Computed values

compound; case; theory; effective CN of H; mean bond length of hydrogen atoms [Å]
monoclinic (P21/c) HfO2 with Y on 3.12% of the cation sites and H on 1.56% of the anion sites; stress-free, one quasi-random Hf31YO63H cell; r2SCAN+rVV10; 2.9; 2.114